Simulation summary

Calculations on GeSi4As [R-3m] with r²SCAN+rVV10 yield an incompressibility of 77 GPa.